Simulation summary

Within r2SCAN + Boltzmann transport with a constant mean free path, Pd2LaSi2 in I4/mmm, #139 (r2SCAN structure) (remark: this method missed its lab check; the bands' parts of the mean Hall coefficient nearly cancel, so unequal scattering could change even its sign) is found to have an apparent carrier concentration from the magnitude of the mean Hall coefficient at 295 K of 10.7 ×10²² cm⁻³ and a ratio of Hall mobility to mean free path (in nm) at 295 K of 0.479 cm2/V·s.
The Pt_Hf defect in ordered Hf0.5Zr0.5O2 in Pc, #7 (net spin 0 μB at charge -2 and 1 μB at charge -3, in a metastable form at charge -2) was studied in DD-r2SCAN (remark: it has rearranged away from the named sites; one charge is never the lowest (negative U); such barriers missed their lab check, and real ones can be far lower), where its activation barrier for capture of an electron at charge -2, Marcus model equals 0.00 eV.
NiCl2/NiSi(111) with mixed Ni/Si termination was studied in optB88-vdW//rev-vdW-DF2 (remark: the same calculation in rev-vdW-DF2 missed its lab check), where its adsorption energy E_ads (negative = bound) equals -4.03 eV and its formation energy (reference species: Ni(s), HCl(g), H2(g)) equals -2.76 eV.
the H⁻ + SnH2(SH) dissociation channel of isolated SnH3(SH)⁻ was studied in ωB97M-V//ωB97X-D3(BJ) (remark: not checked against measurements), where its ΔE_diss(0 K) equals 2.62 eV.
Within r2SCAN+rVV10, one Ag atom on free-standing pristine monolayer 1H-MoS2, at 2% biaxial tension (where it lands) (remark: this method missed its lab check) is found to have an out-of-plane distance from the centre plane of the sheet of 3.29 Å.
Within transition-state theory on ωB97M-V//r2SCAN+rVV10 with a CCSD(T) cluster correction, the reaction AsH3(g) → AsH2* + H* (dissociative adsorption) at the two atoms of one dimer (bare Ge and bare Ge) on hydrogen-passivated (2×1) reconstruction of the silicon (001) surface, outside the reaction site (2.36 nm² cell) (remark: r2SCAN+rVV10 missed its lab check on barriers) is found to have a log10 of the rate constant in s⁻¹ from the adsorbed state at 800 °C of 9.1 and a log10 of the rate constant in s⁻¹ from the adsorbed state at 1000 °C of 9.6.
AlMe2Cl adsorbed on Si(100)-(2×1), with one NH2 and one H on each dimer, and every NH2 on the same side of the row (coverage 0.85 per nm², intact) was studied in ωB97M-V//r2SCAN+rVV10 (remark: not checked against measurements; counts from the monomer, though the vapour can be largely dimers), where its adsorption energy (negative if bound) equals -1.66 eV.
Within r2SCAN+rVV10, Ca-doped layered hexagonal ZnO (33.3% of cation sites, layers held flat) (stress-free, one quasi-random Zn32Ca16O48 cell) is found to have an effective CN of Zn of 4.2, a mean bond length of zinc atoms of 2.037 Å, an effective CN of Ca of 4.8, a mean bond length of calcium atoms of 2.244 Å, an effective CN of O of 4.2 and a mean bond length of oxygen atoms of 2.094 Å.
thermal ALD of IrAl on Al/Ir-terminated IrAl(110) from Ir(Me-amd)(CO)2, then Al(CH3)2Cl, then H2 (doses: 10 Pa for 2 s then 100 Pa for 10 s then 100 Pa for 10 s, with 5 s purges, Me-amd: N,N'-dimethylacetamidinate) was studied in a mean-field microkinetic model on RPBE//rev-vdW-DF2 (worse than guessing on published processes) (remark: this model missed its lab check; growth from the precursor alone may be false; the precursor already loosens a ligand as it lands; the model has no sink for the precursor's carbon, so any that stays limits growth; unlimited, CVD-like growth from an endless supply of gas, with solid C favoured), where its net growth per cycle (GPC) of Al at 400 °C equals 360 atoms/nm² and its net growth per cycle (GPC) of Ir at 400 °C equals 430 atoms/nm².
A surface Al atom (bonded to 6 Ni and 2 Al, and to 2 O of the adsorbate; 0.3 Å above the adsorbate-free surface's top heavy atom) beside reacted O3 (split into 3 × O (on Al and Ni)) on clean NiAl(110) (coverage 1.08 per nm²) was studied in r2SCAN on r2SCAN+rVV10 geometries (remark: other products may be lower), where its net Bader charge of the aluminum atom in the ground state equals 2.08 e and its final-state partial charge on Al from Bader analysis, including the charge of the core hole equals 1.52 e.
the reaction CoCp(CO)2* → CoCp(CO)* + CO* on Co/Si-terminated CoSi(100) was studied in optB88-vdW//rev-vdW-DF2 (remark: this method puts whole depositions too far uphill), where its reaction energy E_rxn, non-interacting separate adsorbates equals -1.16 eV.
Within DFT-r2SCAN, the Sn_Si defect in sinoite (disilicon dinitride oxide) (in its lowest form at each charge) (remark: a doubtful state; not checked against measurements) is found to have a (0/2-) CTL above the VBM of 4.07 eV, a pressure dependence of the (0/-2) level above E_V, d(E_T − E_V)/dP of 27 meV/GPa and a pressure coefficient of E_C − ε(0/-2) of 40 meV/GPa.
Within PBEsol (partly with r2SCAN force constants) + T-matrix and Boltzmann transport, the Cd_C defect in diamond (carbon) (charge -2, no free-carrier scattering, 1e20 defects/cm³) (remark: the same calculation in r2SCAN missed its lab check on dopants that give free carriers; from a small supercell, whose images affect the defect strongly) is found to have a mean defect scattering rate of 4 THz phonons of 12 ns⁻¹, a mean defect scattering rate of 6 THz phonons of 1200 ns⁻¹, a mean defect scattering rate of 8 THz phonons of 87 ns⁻¹, a mean defect scattering rate of 12 THz phonons of 61 ns⁻¹, a mean defect scattering rate of 16 THz phonons of 130 ns⁻¹ and a mean defect scattering rate of 24 THz phonons of 120 ns⁻¹.
Within scalar-relativistic MP2, an isolated pair of neutral K and Ti atoms (lowest electronic state found, relative to the separate atoms) (remark: not checked against measurements) is found to have an interatomic potential at 0.25 Å of 5163.5 eV, an interatomic potential at 0.3 Å of 3396.3 eV, an interatomic potential at 0.35 Å of 2325.7 eV, an interatomic potential at 0.4 Å of 1643.5 eV, an interatomic potential at 0.45 Å of 1191.5 eV and an interatomic potential at 0.6 Å of 532.2 eV.
The reaction O-ZnEt* + O3 → O-Zn(OOOEt)* (oxidant's insertion; following O-H* + ZnEt2 → O-ZnEt* + C2H6; the grafted Zn is bonded to one O and one OH of the surface) on OH-covered wurtzite ZnO(0001) with 5.6 bridging OH groups per nm² (1.08 nm² cell) was studied in r2SCAN+rVV10 (remark: not checked against measurements; one determinant describes ozone poorly; the polar slab has an unscreened field), where its transition state energy with respect to the isolated reactants equals -1.39 eV and its backward reaction barrier equals 1.78 eV.
Within RPBE-D3//r2SCAN+rVV10, atomic H adsorbed on a free monolayer of MoS2 (coverage 0.72 per nm²) (remark: not checked against measurements) is found to have an adsorption energy (negative if bound) of -0.69 eV and an E_ads (vs. ½ H2) of 1.60 eV.
the gas-phase ion-pair formation e⁻ + BCl2(NMe2) → BCl2⁺ + NMe2⁻ + e⁻ was studied in ωB97M-V//ωB97X-D3(BJ) (remark: not checked against measurements), where its thermochemical threshold at 0 K equals 12.16 eV.
Within LAK on r2SCAN geometries, an In atom (bonded to 6 O; 3.86 Å from the defect) at interstitial H (charge -1; as H on metal; nearest metals Zn at 1.7 Å, Zn at 1.7 Å, Zn at 2.6 Å, In at 3.0 Å and Zn at 3.1 Å) in amorphous indium zinc oxide with an atomic In:Zn ratio of 1:3 (remark: such values missed their lab check, which had only other elements; a learned potential made the glass; usually not the lowest form at this charge; includes a lasting rearrangement of the glass) is found to have a ¹¹⁵In quadrupole coupling C_Q (eQV_zz/h) of 250 MHz.
A Cu_i-B_Si pair in alpha-quartz silica (charge +1, spin 1/2, about C1 symmetry, nucleus: O with 2 Si at 1.65 to 1.66 Å, 2.44 Å from the atom with the most spin) was studied in DFT-HSE06, where its ¹⁷O hyperfine coupling (A_xx + A_yy + A_zz)/3 equals -21.0 MHz, its oxygen-17 anisotropic hyperfine constant b, defined by A∥ = a + 2b equals -6.10 MHz, its C_Q(¹⁷O) equals -4.95 MHz, its nuclear quadrupole coupling asymmetry η equals 0.74, its spin density integrated over the atom's Voronoi cell equals 0.031 electrons and its l = 0 projected spin population in the atom's PAW sphere equals 0.003 electrons.
Within optB88-vdW//rev-vdW-DF2, an adlayer of C6H6 on Ru(0001) (1.02 nm² cell) (remark: not checked against measurements) is found to have an average adsorption energy per adsorbate at a coverage of 1.0 nm⁻² (negative if bound) of -2.20 eV, an average adsorption energy per adsorbate at a coverage of 2.0 nm⁻² (negative if bound) of -2.01 eV and an average adsorption energy per adsorbate at a coverage of 2.9 nm⁻² (negative if bound) of -1.63 eV.
An O atom (bonded to 1 In, 1 Ga and 2 Zn; 3.14 Å from the defect) at interstitial H (charge -1; as a hydroxyl; nearest metals Ga at 2.5 Å, Ga at 2.6 Å, Ga at 2.6 Å, Ga at 2.6 Å and In at 2.6 Å) in amorphous In-Ga-Zn oxide (In:Ga:Zn = 1:2:1) was studied in DFT-r2SCAN (remark: such values missed their lab check; a learned potential made the glass; metals trap two of the electrons, and in HSE06 such forms are almost never as stable as charge +1), where its nuclear quadrupole coupling constant C_Q of ¹⁷O equals -2.37 MHz and its asymmetry parameter of the nuclear quadrupole interaction equals 0.41.
Within RPBE ΔSCF on r2SCAN+rVV10 geometries, a surface Ru atom (bonded to H, 6 Al and 4 Ru; level with the adsorbate-free surface's top heavy atom; one of 2 alike) beside reacted HBr (split into Br (on Al and Ru) and H (on Ru)) on clean RuAl(110) (coverage 1.00 per nm²) (remark: its lab check passed, but had no case like this; other products may be lower) is found to have a Ru 3d5/2 binding energy shift relative to the substrate peak of -0.05 eV.
the gas-phase dissociative ionization e⁻ + TaO(OMe)2 → TaO(OMe) + OCH3⁺ (rearranged) + 2 e⁻ was studied in r2SCAN-D4//ωB97X-D3(BJ) (remark: not checked against measurements), where its thermochemical threshold at 0 K equals 12.43 eV.
A top Mg atom (originally bonded to 5 O) carrying 1 acac (the surface has 1 H on its O atoms) on clean MgO(100) (1.41 nm² cell) was studied in r2SCAN+rVV10, where its atoms-in-molecules (AIM) Bader charge of Mg equals 1.75 e, its total Bader charge on the ligands equals -0.92 e, its displacement of the Mg atom toward the vacuum equals 0.15 Å, its smallest bond length linking the magnesium atom to the surface equals 2.03 Å and its N_b(Mg–surface), remaining equals 5.